First-principles data

1. RhPtGa₃ intermetallic (space group Immm): DFT (r2SCAN) formation energy per atom -0.58 eV/atom
2. calcium nickel copper boride CaNi₃CuB (space group P6/mmm): DFT (r2SCAN) formation energy per atom -0.33 eV/atom
3. K₂Mg₅Sn₃ intermetallic (space group I4/mmm): DFT (r2SCAN) formation energy per atom -0.27 eV/atom
4. scandium chromium boride ScCr₂B₆ (space group P6/mmm): DFT (r2SCAN) formation energy per atom -0.56 eV/atom